According to Boltzmann equation in r²SCAN, RaPdF6 in R-3 (temperature: 300) has a lattice thermal conductivity (κ_xx + κ_yy + κ_zz)/3 at 300 K (r2SCAN, BTE) of 2.41 W m-1 K-1.

At the r²SCAN with independent particles and HSE06's gap, where absorption reaches 1 per μm level, K16O7(O2) in Immm (remark: 0.52 eV above the gap) shows a threshold energy hν for an absorption coefficient of 1 per micron of 3.60 eV.

At the r²SCAN+D4 level, Hg2MoO4 (mercury(I) molybdate) in I222 shows a calculated E_g of 2.1 eV.

At the DFT-r2SCAN level, Ta2Ni2H3 in Pmc21 shows a frequency of the highest optical mode at q = 0 neglecting LO–TO splitting of 1599 cm-1, a lowest optical phonon frequency of 68 cm-1 and a frequency ω for in-phase motion of hydrogen and its periodic copies of 1307 cm-1.

At the DFT-PBE level, LiZn2Ga in Fm-3m shows a heat of formation of -0.1 eV/atom.

At the DFT-r2SCAN level, Li3BiBr6 in R3 shows a heat of formation of -1.4 eV/atom.

At the r²SCAN+rVV10 level, Li2SbAsTe4 in Cm shows a heat of formation of -0.4 eV/atom.

At the DFT-r2SCAN level, Ta2Ni3Pt3 in P21/m shows a calculated density of 16.72 g cm⁻³, an E_coh of 6.43 eV/atom and a density of states at the Fermi level of 0.43 per eV per atom.

According to DFT-PBEsol, Sr9In5 in P4/mmm (wavelength: 555, thickness: 10) has a yellowness (b*) of 6, a chroma C* of 6, a flat-surface absorptance averaged over the solar spectrum of 36 %, a visible light transmission (VLT) at 10 nm film thickness of 48 %, a width of the energy window where the principal components of Re ε differ in sign of 0.00 eV and a difference in %R between polarizations (λ = 555 nm) of 11 points.

At the DFT-HSE06 level, Ga(NO2)(NO3)4 in C2 shows a calculated E_g of 3.7 eV.

At the r²SCAN+rVV10 level, Pt2AgH in P-3m1 shows a total magnetic moment per atom of 0.0 μB/atom.

According to DFT-r2SCAN, PdBe2 in I4/mmm has a calculated density of 6.70 g cm⁻³, an energy above the convex hull of competing phases of 95 meV/atom, an E_coh of 4.25 eV/atom and a density of states at the Fermi level of 0.31 per eV per atom.

At the DFT-r2SCAN level, K5(NO2)(OH)4 in P1 shows an electronic part of the relative permittivity at the r²SCAN level of 2.28.

According to r²SCAN+rVV10, Cs3K2ThP3 in C2/m has a heat of formation of -0.6 eV/atom.

At the r²SCAN+rVV10 level, triclinic niobium trisulphide shows an electron effective mass for density of states calculations of 1.25 m0, a minimum directional electron effective mass of 0.32 m0, a m*_e along the heaviest axis of 3.73 m0, a splitting between the lowest and next conduction bands at the conduction band minimum of 0.21 eV, a DOS effective mass m_d* for holes of 3.64 m0 and a m_h* along the lightest direction of 1.01 m0.

According to DFT-r2SCAN, LiSnP in P4/nmm has a total magnetic moment per atom of 0.0 μB/atom.